r²SCAN gives diffusion of the pair of substitutional Ti and a vacancy on Ni sites along the Σ3 (111)[1-10] symmetric tilt grain boundary in CsCl-type NiAl (remark: not checked against measurements; the defect's lowest form includes an antisite, and might come apart) a segregation energy relative to the same defect in bulk NiAl (negative = favourable) of -1.27 eV.